Calculations on ScHfIrCu in F-43m with r2SCAN+SOC yield a density of states within about 0.4 eV of the Fermi level of 0.586 states/eV per atom.